Simulation summary

Formula; Space group; Case; Theory; Remark; Result; experiment
Ga3AlSb4; P-43m, cubic; at 2 gigapascals; PBEsol; -; "lowest optical phonon at the zone centre (negative if imaginary) 42.64 cm⁻¹; mean lattice thermal conductivity at 300 K 28.38 W/(m K); mean lattice thermal conductivity at 300 K with a single isotope of each element 29.11 W/(m K)"; -
Bi2O2S; P-3m1, trigonal; under biaxial strain of +1% in the (0001) plane; AM05; -; lowest optical phonon at the zone centre (negative if imaginary) 68.66 cm⁻¹; -
AuBiOTe; Cmme; at 1.5 GPa; PET-MAD-S 1.6 (machine-learned potential); -; lowest optical phonon at the zone centre (negative if imaginary) 20.99 cm⁻¹; -
cubic CaSiO3 perovskite; Pm-3m, cubic; -; r2SCAN; -; "lowest optical phonon at the zone centre (negative if imaginary) 233.9 cm⁻¹; mean electronic relative permittivity 3.549; long-wavelength refractive index (mean over directions) 1.884; birefringence (extraordinary less ordinary index) 0.000"; "CaSiO3 (amorphous): refractive index = 1.628 (at 589 nm, glass); CaSiO3 (wollastonite, P-1): size of the birefringence = 0.014 (single crystal, at 589 nm)"
SnHf2SiO8; P2/m, monoclinic; -; MACE-MPA-0 (machine-learned potential); -; lowest optical phonon at the zone centre (negative if imaginary) -216.3 cm⁻¹; -
BaPbWO6; P312, trigonal; -; PET-MAD-S 1.6 (machine-learned potential); -; lowest optical phonon at the zone centre (negative if imaginary) 40.02 cm⁻¹; -
RhGeO4; Cmmm; +2% uniaxial strain along [010]; LDA; -; lowest optical phonon at the zone centre (negative if imaginary) 106.5 cm⁻¹; -
YSi2TaO8; I-4, tetragonal; -; PET-OMAD-S (machine-learned potential); -; "lowest optical phonon at the zone centre (negative if imaginary) 166.4 cm⁻¹; mean lattice thermal conductivity at 300 K 8.911 W/(m K); lattice thermal conductivity across the c axis at 300 K 10.46 W/(m K); lattice thermal conductivity along the c axis at 300 K 5.809 W/(m K); mean lattice thermal conductivity at 300 K with a single isotope of each element 8.921 W/(m K)"; -
Ba2Ag5LaSe5S; Cm, monoclinic; under biaxial strain of +0.5% in the (010) plane; r2SCAN; -; "lowest optical phonon at the zone centre (negative if imaginary) 32.13 cm⁻¹; mean electronic relative permittivity 6.939; long-wavelength refractive index (mean over directions) 2.634"; -
L12 Au3Ni; -; -; optB86b-vdW; -; lowest optical phonon at the zone centre (negative if imaginary) 87.32 cm⁻¹; -
HfSSe; P21/m, monoclinic; -; rVV10; -; lowest optical phonon at the zone centre (negative if imaginary) 53.35 cm⁻¹; -
fluorite-type PtSn2; Fm-3m; +2% biaxial strain in the (111) plane, other dimensions held; PET-OMAD-S (machine-learned potential); -; lowest optical phonon at the zone centre (negative if imaginary) 110.4 cm⁻¹; -
FeInF6; R-3; -; PBEsol; not the ground state; lowest optical phonon at the zone centre (negative if imaginary) 100.2 cm⁻¹; -
Ti4Ni4In2BiSb; I-4; -1.5% biaxial strain in the (001) plane, other dimensions held; PBEsol; -; lowest optical phonon at the zone centre (negative if imaginary) 93.16 cm⁻¹; -
Ta3Tl; P4/mmm; at 1.5 GPa; HSE06; -; lowest optical phonon at the zone centre (negative if imaginary) 111.6 cm⁻¹; -
Ag2InGaSe4; I-42m, tetragonal; -; PET-OMat-S (machine-learned potential); -; "lowest optical phonon at the zone centre (negative if imaginary) 36.08 cm⁻¹; mean lattice thermal conductivity at 300 K 1.449 W/(m K); lattice thermal conductivity across the c axis at 300 K 1.534 W/(m K); lattice thermal conductivity along the c axis at 300 K 1.280 W/(m K); mean lattice thermal conductivity at 300 K with a single isotope of each element 1.456 W/(m K)"; -